Simulation summary

Within DFT (r2SCAN), AlC$_{2}$Ti$_{3}$ [P6$_{3}$/mmc] (temperature: 300, doping: 20) is found to have a conductivity effective mass at an electron concentration of 10²⁰ cm⁻³ and 300 K of 2.29 m0, a hole conductivity effective mass m*$_{c}$ (p = 10²⁰ cm⁻³, T = 300 K) of 1.78 m0, a p-type Fermi surface complexity factor N$_{v}$*K* at 10²⁰ cm⁻³ and 300 K of 1.5 and a two-signed thermoelectric power at room temperature of 8 μV K⁻¹.